{"compound": "W2Si", "space_group": "Fddd", "system": "(010) facet, film 6.3 angstroms in thickness", "method": "PBEsol", "surface energy σ [J/m2]": 2.9}
{"compound": "YPdAs", "space_group": "Pnma", "system": "(100) surface, 6.9 Å film", "method": "PET-OMAD-S (machine-learned potential)", "surface energy σ [J/m2]": 1.3}
{"compound": "Cd2OSe", "space_group": "Pnma", "system": "(100) facet, film 15.0 angstroms in thickness", "method": "r2SCAN", "surface energy σ [J/m2]": 0.5}
{"compound": "BaZrP2", "space_group": "R-3m", "system": "(11-20) facet, film 5.9 angstroms in thickness", "method": "HSE06", "remark": "doubtful: it includes the strain energy of another functional's geometry", "surface energy σ [J/m2]": 1.0}